α-WCl6 was studied in PET-OMAD-S+D3(BJ) (machine-learned potential), where its lowest optical phonon at the zone centre (negative if imaginary) equals 76.55 cm⁻¹.
Within MACE-MPA-0 (machine-learned potential), Na3TeF (Pm-3m) (-1.6% biaxial strain parallel to (001)) is found to have a lowest optical phonon at the zone centre (negative if imaginary) of 112.5 cm⁻¹.
NbAl5 (Amm2) was studied in HSE06, where its lowest optical phonon at the zone centre (negative if imaginary) equals 103.7 cm⁻¹.
ScInS2 (P6_3/mmc) was studied in PBEsol, where its lowest optical phonon at the zone centre (negative if imaginary) equals 37.34 cm⁻¹.
Within r2SCAN, CdZnSnSe4 (I-4) (+2% (001) biaxial strain, out-of-plane dimension fixed) is found to have a lowest optical phonon at the zone centre (negative if imaginary) of 58.76 cm⁻¹.
Within r²SCAN+D3(BJ), 3R-Lu2CCl2 is found to have a lowest optical phonon at the zone centre (negative if imaginary) of 92.12 cm⁻¹.
Within HISS, Hf2ZrAl3 (Cmmm) is found to have a lowest optical phonon at the zone centre (negative if imaginary) of 131.5 cm⁻¹.
YHfPtPd (F-43m) was studied in PBEsol, where its lowest optical phonon at the zone centre (negative if imaginary) equals 51.36 cm⁻¹.
HgSc2Se2Te2 (C2) (+3% biaxial strain in the (001) plane, other dimensions held) was studied in PBEsol, where its lowest optical phonon at the zone centre (negative if imaginary) equals 22.91 cm⁻¹, its mean electronic relative permittivity equals 8.131 and its long-wavelength refractive index (mean over directions) equals 2.852.
Within r2SCAN, ScTaAg8 (P4/m) is found to have a lowest optical phonon at the zone centre (negative if imaginary) of 81.37 cm⁻¹.
ScAl2B2N5 (Imm2) was studied in PET-OMat-S (machine-learned potential), where its lowest optical phonon at the zone centre (negative if imaginary) equals 124.5 cm⁻¹.
Within GFN1-xTB (tight binding), ZrSi3C4 (P-4m2) is found to have a lowest optical phonon at the zone centre (negative if imaginary) of 97.60 cm⁻¹.
Within PET-OMAD-S (machine-learned potential), Cd2Zn2Se3Te (R3m) is found to have a lowest optical phonon at the zone centre (negative if imaginary) of 28.62 cm⁻¹.
Pb3SnTe4 (Cmmm) was studied in PBEsol, where its lowest optical phonon at the zone centre (negative if imaginary) equals 23.80 cm⁻¹, its mean lattice thermal conductivity at 300 K equals 1.948 W/(m K) and its mean lattice thermal conductivity at 300 K with a single isotope of each element equals 1.955 W/(m K).
SrCa5P3At3 (Cm) (P = 6 GPa) was studied in PBEsol, where its lowest optical phonon at the zone centre (negative if imaginary) equals 60.70 cm⁻¹, its mean electronic relative permittivity equals 7.326 and its long-wavelength refractive index (mean over directions) equals 2.707.
AlInGa2As3Sb (Amm2) was studied in r2SCAN, where its lowest optical phonon at the zone centre (negative if imaginary) equals 32.89 cm⁻¹.
Within HSE06, SrPdZn3 (I4mm) is found to have a lowest optical phonon at the zone centre (negative if imaginary) of 72.19 cm⁻¹.
In4AsSb3 (Pmm2) (-2% biaxial strain in the (001) plane) was studied in r2SCAN, where its lowest optical phonon at the zone centre (negative if imaginary) equals 37.55 cm⁻¹.
Ir3Co (Pm-3m) (in the Ir3Rh lattice) was studied in PBEsol, where its lowest optical phonon at the zone centre (negative if imaginary) equals 99.25 cm⁻¹.
Within PBEsol, MgCd2PbSSe3 (Pm) is found to have a lowest optical phonon at the zone centre (negative if imaginary) of 28.88 cm⁻¹, a mean electronic relative permittivity of 7.417 and a long-wavelength refractive index (mean over directions) of 2.724.
Within PET-MAD-S 1.6 (machine-learned potential), TiMo2Si2C5 (P3m1) is found to have a lowest optical phonon at the zone centre (negative if imaginary) of 65.12 cm⁻¹.
MgGeN2 (I-42d) (P = 6 GPa) was studied in PBEsol, where its lowest optical phonon at the zone centre (negative if imaginary) equals 252.3 cm⁻¹, its mean lattice thermal conductivity at 300 K equals 65.85 W/(m K), its lattice thermal conductivity across the c axis at 300 K equals 64.41 W/(m K), its lattice thermal conductivity along the c axis at 300 K equals 68.74 W/(m K) and its mean lattice thermal conductivity at 300 K with a single isotope of each element equals 73.54 W/(m K).
Within HSE06, AlInGa2S4Se2 (P1) (+1.6% uniaxial strain along [010]) is found to have a lowest optical phonon at the zone centre (negative if imaginary) of 45.91 cm⁻¹.
Ta8Cu (I4/mmm) was studied in PBEsol, where its lowest optical phonon at the zone centre (negative if imaginary) equals 83.33 cm⁻¹.
Within PBEsol, Nb2Co3Cu (R-3m) is found to have a lowest optical phonon at the zone centre (negative if imaginary) of -92.97 cm⁻¹.
Within PBEsol, Pb5SnTe6 (P-3m1) is found to have a lowest optical phonon at the zone centre (negative if imaginary) of 28.06 cm⁻¹, a mean lattice thermal conductivity at 300 K of 1.709 W/(m K), a lattice thermal conductivity across the c axis at 300 K of 1.613 W/(m K), a lattice thermal conductivity along the c axis at 300 K of 1.901 W/(m K) and a mean lattice thermal conductivity at 300 K with a single isotope of each element of 1.714 W/(m K).
Within PBEsol, PbSWO6 (P3) (in the BaSWO6 lattice) is found to have a lowest optical phonon at the zone centre (negative if imaginary) of 69.40 cm⁻¹.
Within PET-OMat-S+D3(BJ) (machine-learned potential), MgCd5Se4Te2 (P31m) is found to have a lowest optical phonon at the zone centre (negative if imaginary) of 28.19 cm⁻¹, a mean lattice thermal conductivity at 300 K of 2.132 W/(m K), a lattice thermal conductivity across the c axis at 300 K of 2.143 W/(m K), a lattice thermal conductivity along the c axis at 300 K of 2.110 W/(m K) and a mean lattice thermal conductivity at 300 K with a single isotope of each element of 2.154 W/(m K).
Within r2SCAN, Rb2AuBr (Cmcm) (in the Rb2AuCl lattice) is found to have a lowest optical phonon at the zone centre (negative if imaginary) of 18.62 cm⁻¹.
HfNb2Au9 (P-3m1) was studied in MACE-MPA-0 (machine-learned potential), where its lowest optical phonon at the zone centre (negative if imaginary) equals -42.41 cm⁻¹.
Within r2SCAN, Ba3Lu4O9 (R3) (+2.4% (10-10) biaxial strain, out-of-plane dimension fixed) is found to have a lowest optical phonon at the zone centre (negative if imaginary) of 31.82 cm⁻¹, a mean electronic relative permittivity of 3.953 and a long-wavelength refractive index (mean over directions) of 1.988.
Mo2GaC MAX phase (P63/mmc) (+2% biaxial strain in the (0001) plane) was studied in MACE-MPA-0 (machine-learned potential), where its lowest optical phonon at the zone centre (negative if imaginary) equals 54.70 cm⁻¹.